Calculated properties

HSE06 gives the O vacancy in alpha-quartz silicon dioxide (charge -1, spin 1/2, about C1 symmetry, nucleus: O with 2 Si at 1.60 to 1.61 Å, 3.79 Å from the atom with the most spin) (remark: a lower, rearranged state exists) a principal component of A(¹⁷O) with the smallest absolute value of -8.01 MHz, an oxygen-17 hyperfine interaction tensor eigenvalue with the middle absolute value of -8.08 MHz, a largest-magnitude principal value of the ¹⁷O hyperfine tensor of -10.3 MHz and a core-polarization contribution to the ¹⁷O isotropic hyperfine coupling constant of 0.32 MHz.
HSE06 predicts that Fe at the Hf position in baddeleyite-type hafnium dioxide (charge -2, spin 2, about C1 symmetry, nucleus: O with 2 Hf at 1.99 to 2.01 Å and 1 Fe at 2.15 Å, 2.15 Å from the atom with the most spin) has a principal component of A(¹⁷O) with the smallest absolute value of -6.63 MHz, an oxygen-17 hyperfine interaction tensor eigenvalue with the middle absolute value of -7.42 MHz, a largest-magnitude principal value of the ¹⁷O hyperfine tensor of -13.0 MHz and a core-polarization contribution to the ¹⁷O isotropic hyperfine coupling constant of 1.41 MHz.